rhombohedral BiFeO6Y2 in R3 by MACE-MPA-0 (machine-learned potential) (remark: not the ground state) → wavenumber of the lowest-lying optical phonon at the Brillouin zone centre (negative if imaginary) 102.8 cm-1
monoclinic C16H8Br2N2O2 in P21/c by HSE06+D3 → wavenumber of the lowest-lying optical phonon at the Brillouin zone centre (negative if imaginary) 38.62 cm-1